{"compound": "As2Se3 (amorphous)", "system": "reaction Se-Se + H2O → Se-OH + H-Se of one molecule with one Se-Se bond, at one 2.46 Å bond picked for a low transition state, with the attacked Se bonded to 1 As and 1 Se, and the leaving Se to 1 As and 1 Se at an angle of 80° to the bond, in the product", "method": "r2SCAN+rVV10", "remark": "a learned potential made the glass", "net charge on the attacked Se by Bader partitioning [e]": 0.22, "partial charge (Bader) on the leaving Se [e]": -0.09, "Bader charge of the oxygen from the molecule [e]": -1.11, "Bader charge on the transferred H atom [e]": -0.02}